{"formula": "β-silicon nitride", "case": "Os-for-Si substitution, charge -1, spin 1/2, about Cs symmetry, nucleus: N with 2 Si at 1.66 to 1.68 Å and 1 Os at 2.01 Å, 2.01 Å from the atom with the most spin, mean of 2 alike", "xc": "r²SCAN on HSE06 geometries", "remark": "in a test radical the isotropic part was over 25% off the all-electron value", "¹⁴N isotropic hyperfine coupling constant [MHz]": 4.30, "dipolar hyperfine coupling T of ¹⁴N (A∥ = A_iso + 2T) [MHz]": 3.62}
{"formula": "hexagonal gallium nitride", "case": "B–Mn complex (B_Ga–Mn_Ga), charge +1, spin 3/2, about C1 symmetry, nucleus: Mn with 4 N at 1.87 to 1.94 Å, part of the defect and with the most spin", "xc": "DFT-HSE06", "spin density integrated over the atom's Voronoi cell [electrons]": 3.165, "Ns↑ − Ns↓ in the atom's PAW sphere [electrons]": 0.024, "spin-up minus spin-down p occupation in the atom's PAW sphere [electrons]": 0.022, "d-projected spin magnetization within the atom's PAW sphere [electrons]": 3.066}
{"formula": "polar Pca2₁ ZrO₂ containing Al on 12.5% of cation sites together with compensating O-site vacancies on 3.12% of O sites", "case": "(001) film at +2% biaxial strain, one quasi-random Zr28Al4O62 cell, single domain, axis 1 the long one and 3 along the polarization as counted from fluorite", "xc": "r²SCAN+rVV10", "remark": "not checked against measurements; the polar phase is strongly distorted; a more distorted form of the stress-free polar phase is lower", "stiffness coefficient C11 [GPa]": 190, "stiffness coefficient C22 [GPa]": 333, "stiffness coefficient C33 [GPa]": 311, "stiffness coefficient C23 [GPa]": 117, "stiffness coefficient C13 [GPa]": 61, "stiffness coefficient C12 [GPa]": 73}
{"formula": "GeSe₂ (amorphous)", "case": "one NH3 molecule, at one cell's bottleneck, in a ring of 10 Ge and 10 Se atoms, centred 2.37 Å from the nearest atom of the undisturbed glass, closest contact N to Se 2.65 Å", "xc": "PBE0-D3(BJ) on r²SCAN+rVV10 geometries", "remark": "not checked against measurements; a learned potential made the glass; the top is approximate, as no saddle converged", "permeation barrier (highest point on the lowest-barrier path through the glass, relative to the free gas) [eV]": -0.02, "migration energy Em (deepest site to the peak of the lowest-barrier path across the glass) [eV]": 0.55}
{"formula": "amorphous In-Ga oxide (In:Ga = 2:1)", "case": "O atom (bonded to 4 In; 3.11 Å from the defect) at interstitial H (charge -1; as H on metal; nearest metals In at 1.8 Å, Ga at 2.5 Å, Ga at 2.8 Å, Ga at 2.9 Å and Ga at 3.0 Å)", "xc": "DFT-r2SCAN", "remark": "such values missed their lab check; a learned potential made the glass; usually not the lowest form at this charge; includes a lasting rearrangement of the glass", "electric quadrupole coupling constant C_Q of the O-17 nucleus [MHz]": 1.58, "asymmetry ηQ of the quadrupole coupling tensor": 0.53}
{"formula": "RuO2", "sg": "P42/mnm", "case": "N trapped at a vacancy of Ru, N next to 1 O, one O atom moved from its own site to a site of Ru, including the vacancy's formation, N taken from N2 gas, removed Ru referred to the pure element", "xc": "RPBE on rescaled r²SCAN geometries", "remark": "not checked against measurements; run without spin, though r2SCAN would give the crystal moments", "solution energy E_sol excluding zero-point energy [eV]": 3.90, "solution energy E_sol with r²SCAN ZPE [eV]": 3.97}
{"formula": "individual Ag adatom at the Re(0001) B-step with triangular microfacets", "xc": "RPBE", "remark": "the same calculation in r2SCAN+rVV10 missed its lab check on barriers", "diffusion barrier for hops on the terrace above the step [eV]": 0.071, "diffusion barrier for hopping along the lower step edge [eV]": 0.327, "step-down diffusion barrier via the hopping mechanism, relative to the upper-edge site [eV]": 0.239, "Schwoebel barrier for hopping over the step edge (descent saddle less terrace saddle) [eV]": 0.196}
{"formula": "reactant complex of the gas-phase protolysis MoH2Cp2 + H2O2 → MoH(OOH)Cp2 + H2", "case": "singlet", "xc": "PW6B95-D3(BJ)//ωB97X-D3(BJ)", "remark": "not checked against measurements", "ΔH(298 K) relative to separated reactants [kJ mol⁻¹]": -32.2}
{"formula": "rs-Al₀.₇₅Sc₀.₂₅N with 8.33 cation% Mg and 8.33 cation% Zr", "case": "stress-free, one quasi-random Al28Sc12Zr4Mg4N48 cell", "xc": "DFT-PBEsol", "remark": "not checked against measurements", "a lattice parameter [Å]": 4.249}
{"formula": "MgO", "sg": "Fm-3m", "case": "B on Mg's site next to Sc on Mg's site, charge -1, spin 1/2, about Cs symmetry, nucleus: O with 5 Mg at 2.05 to 2.21 Å and 1 Sc at 2.13 Å, 2.96 Å from the atom with the most spin", "xc": "DFT-HSE06", "spin-up minus spin-down p occupation in the atom's PAW sphere [electrons]": 0.017}
{"formula": "Al-terminated RuAl(100) with 5.6 I per nm² preadsorbed plus a further adsorbed I atom", "case": "1.07 nm² cell", "xc": "rev-vdW-DF2", "net QTAIM charge on the adsorbate [e]": -0.67, "adsorption-induced work function change [eV]": 0.23, "highest harmonic vibrational frequency of the adsorbate [cm^-1]": 117}
{"formula": "fluorinated ZnO(101̄0) (wurtzite) with an F coverage of 11.9 nm⁻²", "case": "etch step *ZnF + HF(g) → *ZnF-F + H (on 1 O), where F is shared with Zn and Zn (HF splitting its H-F bond), at a site with one Zn that starts bonded to O at 1.88, O at 1.93, O at 1.99 and F at 2.05 Å, 1.34 nm² cell", "xc": "HSE06-D3(BJ)//r²SCAN+rVV10", "remark": "not checked against measurements; a higher saddle may lie on the way; the saddle covers only a later part of the step; the saddle covers only part of the step; the surface is metastable, as it has a lower form", "Ea,rev [eV]": 0.14}
{"formula": "diffusion of the pair of substitutional Sb and a vacancy on Si sites along the coherent interface of C54 TiSi2(001) with O-terminated α-quartz SiO2(0001)", "case": "matched at 1:1 surface cells, rotated by 0.1°, SiO2 strained by -2.9% and -3.4%, with a the shortest axis and c the longest", "xc": "DFT-r2SCAN", "remark": "this method missed its lab check; an idealized interface", "activation energy for migration along [110] [eV]": 2.11, "activation energy for in-plane migration normal to [110] [eV]": 2.11, "lowest-direction migration energy relative to bulk [eV]": 1.22, "migration barrier in the easiest direction minus the bulk's, plus the segregation energy [eV]": -1.49}
{"formula": "In-Ga-Zn oxide (amorphous, 2:1:2 metal atomic ratio)", "case": "O atom (bonded to 1 In and 2 Ga; 2.73 Å from the defect) at an O vacancy (charge +2; the missing O was bonded to 2 In, 1 Ga and 1 Zn; nearest metals Zn at 2.0 Å, Ga at 2.5 Å, In at 2.6 Å, In at 2.7 Å and Ga at 2.8 Å)", "xc": "LAK on r²SCAN geometries", "remark": "such values missed their lab check; a learned potential made the glass", "electric quadrupole coupling constant C_Q of the O-17 nucleus [MHz]": 5.02}
{"formula": "rhombohedral lanthanum aluminate", "sg": "R3̄c, No. 167", "case": "As-for-La substitution, with the pure elements as reservoirs", "xc": "rev-vdW-DF2 with HSE06 band edges", "remark": "not checked against measurements", "defect formation enthalpy with the Fermi energy at midgap [eV]": 7.77, "lowest-formation-energy charge state at midgap [e]": 0.00}
{"formula": "diamond (carbon)", "case": "B–Ge complex (B_C–Ge_C), charge 0, C3v symmetry, atom: the defect's B, with 3 C and 1 Ge as neighbours", "xc": "RPBE at r²SCAN's lattice", "Einstein frequency along the stiffest axis (all other atoms fixed) [cm^-1]": 1025}
{"formula": "Mn substituting for Ni at the coincidence interface of NiAl(110) with Si-terminated 3C-SiC(111)", "case": "substituting for Ni 0.4 Å from the interface plane, one solute atom per 1.16 nm², matched at 10:14 surface cells, rotated by 10.9°, SiC strained by 1.4% and -0.6%", "xc": "DFT-r2SCAN", "remark": "not checked against measurements; an idealized interface, with no sites tried inside the SiC", "E_seg relative to a substitutional site in bulk NiAl (negative if bound) [eV]": -1.02}
{"formula": "amorphous ternary oxide containing indium and zinc in a mole ratio of 1 to 5", "case": "O atom (bonded to 4 Zn; 3.58 Å from the defect) at an O vacancy holding one H (charge -1; as H on metal; the missing O was bonded to 4 Zn; nearest metals Zn at 1.7 Å, Zn at 1.8 Å, Zn at 1.9 Å, Zn at 2.1 Å and Zn at 3.2 Å)", "xc": "DFT-r2SCAN", "remark": "such values missed their lab check; a learned potential made the glass; it may ionize in a larger cell; metals trap two of the electrons, and in HSE06 such forms are almost never as stable as charge +1", "electric quadrupole coupling constant C_Q of the O-17 nucleus [MHz]": -1.83, "asymmetry ηQ of the quadrupole coupling tensor": 0.42}
{"formula": "amorphous ternary oxide containing gallium and zinc in a mole ratio of 1 to 2", "case": "Ga atom (with a share of the trapped electrons; neighbours O at 1.92, 1.92 and 1.98 Å; nearest metal Zn at 2.62 Å; 3.78 Å from the defect) at an O vacancy holding one H (charge -1; as H on metal; the missing O was bonded to 4 Zn; nearest metals Zn at 1.7 Å, Zn at 2.0 Å, Zn at 2.3 Å, Zn at 2.7 Å and Zn at 3.3 Å)", "xc": "LAK on r²SCAN geometries", "remark": "such values missed their lab check; a learned potential made the glass; it may ionize in a larger cell; metals trap two of the electrons, and in HSE06 such forms are almost never as stable as charge +1; includes a lasting rearrangement of the glass", "⁷¹Ga quadrupole coupling C_Q (eQV_zz/h) [MHz]": -22.3, "asymmetry ηQ of the quadrupole coupling tensor": 0.64}
{"formula": "clean (1̄11)-oriented monoclinic ZrO₂ surface", "case": "C atom (bonded to 3 F and C) of intact adsorbed CF3COOH, coverage 0.75 per nm²", "xc": "PBEsol ΔSCF on r²SCAN+rVV10 geometries", "remark": "not checked against measurements; at best metastable, as a reacted form is lower; a bond of the surface opens", "ΔBE(C 1s) vs. C bonded to 3 F and C in CF₃COOH(g) [eV]": -2.18}
{"formula": "NbB2", "sg": "P6/mmm", "case": "Ir migration by the interstitial mechanism", "xc": "optB86b-vdW on r²SCAN geometries", "remark": "not checked against measurements", "barrier to migration parallel to the (001) plane [eV]": 4.16, "Em (3D), upper bound [eV]": 4.44, "solution energy at the highest saddle point, relative to bulk Ir [eV]": 10.55, "relative energy of the true interstitial configuration, referenced to the most stable configuration with the atom on a host site [eV]": 4.05, "diffusion barrier between interstitial sites, excluding paths that rest on a host atom's site [eV]": 0.18}
{"formula": "zirconium diboride (ZrB₂)", "sg": "P6/mmm, No. 191", "case": "solute Ta atoms, rich limits set by the pure elements or spontaneous vacancies, ignoring other compounds", "xc": "PBEsol on r²SCAN geometries", "remark": "the same calculation in r2SCAN missed its lab check; may not be converged with the cell's size; this route is in doubt", "activation energy for Zr-vacancy-mediated diffusion at equilibrium under Zr-rich conditions, referenced to the most stable site [eV]": 12.46, "equilibrium Ea for Zr-vacancy-assisted diffusion from the ground-state site, B-rich [eV]": 9.22}
{"formula": "the reaction RuF5* → RuF4* + F* on Ru(0001) precovered with 15.7 Zn per nm²", "case": "1.02 nm² cell", "xc": "harmonic transition-state theory on r²SCAN+rVV10//rev-vdW-DF2", "remark": "the same calculation in rev-vdW-DF2 missed its lab check on clean surfaces' barriers; an adsorbed state may be short-lived; it may split as it lands; may be too fast, as any rise to the separated fragments isn't counted", "log10 of the rate constant of the forward reaction in s⁻¹ at 200 °C": 9.2, "log10 of the rate constant of the forward reaction in s⁻¹ at 300 °C": 9.6, "log10 of the rate constant of the forward reaction in s⁻¹ at 400 °C": 9.9}
{"formula": "gold (Au)", "sg": "Fm3̄m, No. 225", "case": "Cl interstitial, under 1 bar each of HCl and H2, if no compound forms", "xc": "DFT-r2SCAN", "remark": "not checked against measurements; the small cell strains the interstitial, raising its energy", "common logarithm of the equilibrium Cl-to-host atom ratio in solid solution at 100 °C": -58.3, "common logarithm of the equilibrium Cl-to-host atom ratio in solid solution at 400 °C": -34.4, "common logarithm of the equilibrium Cl-to-host atom ratio in solid solution at 800 °C": -23.2}
{"formula": "gas-phase reaction WO(NH₂)₂Cl₂ + NH₃ → WO(NH₂)₃Cl + HCl", "xc": "ωB97M-V//ωB97X-D3(BJ)", "remark": "this method missed its lab check on transition metals' reaction enthalpies", "ΔHr(T = 298 K) [kJ mol⁻¹]": 24.1, "reaction Gibbs free energy (T = 100 °C, p = 1 bar) [kJ mol⁻¹]": 29.2, "reaction Gibbs free energy (T = 200 °C, p = 1 bar) [kJ mol⁻¹]": 30.0, "reaction Gibbs free energy (T = 300 °C, p = 1 bar) [kJ mol⁻¹]": 30.6, "reaction Gibbs free energy (T = 400 °C, p = 1 bar) [kJ mol⁻¹]": 30.9}
{"formula": "gaseous ZrCp(OH)2", "case": "name: (cyclopentadienyl)dihydroxozirconium", "xc": "binary-encounter-Bethe (BEB) theory on G0W0 levels//ωB97X-D3(BJ)", "remark": "not checked against measurements", "total ionisation cross section σ_ion for 50 eV electrons [Å²]": 20.7, "total ionisation cross section σ_ion for 70 eV electrons [Å²]": 21.8, "total ionisation cross section σ_ion for 100 eV electrons [Å²]": 21.2, "total ionisation cross section σ_ion for 200 eV electrons [Å²]": 16.9, "total ionisation cross section σ_ion for 500 eV electrons [Å²]": 10.0, "total ionisation cross section σ_ion for 1000 eV electrons [Å²]": 6.09}
{"formula": "NbAl3", "sg": "I4/mmm", "case": "D022 structure, in tension along [001], other stresses relaxed", "xc": "DFT-r2SCAN", "remark": "past the first instability in r2SCAN", "strain energy at 17.5% tensile strain [meV atom⁻¹]": 311.1, "strain energy at 20% tensile strain [meV atom⁻¹]": 385.8, "strain energy at 22.5% tensile strain [meV atom⁻¹]": 462.7, "strain energy at 25% tensile strain [meV atom⁻¹]": 540.5, "strain energy at 27.5% tensile strain [meV atom⁻¹]": 618.1, "strain energy at 30% tensile strain [meV atom⁻¹]": 694.4}
{"formula": "wurtzite aluminum nitride", "sg": "P6₃mc, No. 186", "case": "Ge–Si complex (Ge_Al–Si_Al), charge +1, spin 1/2, about Cs symmetry, nucleus: Ge with 4 N at 1.93 to 2.24 Å, part of the defect and with the most spin", "xc": "DD-PBE0 on HSE06 geometries", "remark": "this charge is never the stable one", "⁷³Ge quadrupolar coupling constant [MHz]": 18.8, "spin density integrated over the atom's Voronoi cell [electrons]": 0.314}
{"formula": "wurtzite GaN with Zn on 16.7% of the cation sites and Si on 16.7% of the cation sites", "case": "(0001) film at +2% biaxial strain, one quasi-random Ga32Zn8Si8N48 cell, uniform polarization reversal through the layered hexagonal structure", "xc": "r²SCAN+rVV10", "remark": "this method missed its lab check; real films switch at far lower fields", "forward intrinsic coercive field (maximum-slope estimate from the switching path) [MV/cm]": 39.6, "backward-switching intrinsic Ec, from the steepest gradient of the energy–polarization path [MV/cm]": 40.0}
{"formula": "amorphous In-Ga-Zn oxide (In:Ga:Zn = 1:3:6)", "case": "O atom (of a hydroxyl; neighbours Zn at 1.95 Å (which has 3 O), Zn at 2.00 Å (4 O), Zn at 2.22 Å (5 O); H at 0.976 Å; 0.98 Å from the defect) at interstitial H (charge -1; as a hydroxyl; nearest metals Zn at 2.4 Å, Ga at 2.4 Å, Zn at 2.5 Å, Zn at 2.6 Å and Ga at 2.6 Å)", "xc": "LAK on r²SCAN geometries", "remark": "such values missed their lab check; a learned potential made the glass; metals trap two of the electrons, and in HSE06 such forms are almost never as stable as charge +1; includes a lasting rearrangement of the glass", "electric quadrupole coupling constant C_Q of the O-17 nucleus [MHz]": -6.00, "asymmetry ηQ of the quadrupole coupling tensor": 0.24}
{"formula": "Mn_5 cluster adsorbed on a freestanding MoS₂ monolayer with a top-side S vacancy concentration of 1/16", "case": "unreacted with the surface", "xc": "rev-vdW-DF2", "remark": "the same calculation in r2SCAN+rVV10 missed its lab check; rests on an intact structure that is metastable against reacting with the surface; the flat form isn't level", "heaped or upright minus flat-lying energy difference [eV]": -1.03}
{"formula": "clean GaAs(110) surface", "case": "reaction H2O(g) → OH* + H* (dissociative adsorption; OH goes to the Ga atom and H to the As atom) at two bonded surface atoms (bare Ga and bare As), 1.35 nm² cell", "xc": "r²SCAN+rVV10", "R(O-Ga) in the transition-state geometry, new bond [Å]": 1.88, "R(H-As) in the transition-state geometry, new bond [Å]": 1.69, "TS bond length of the O–H bond that is cleaved [Å]": 1.47, "lower-bound estimate of the transition structure's imaginary frequency [cm^-1]": 751}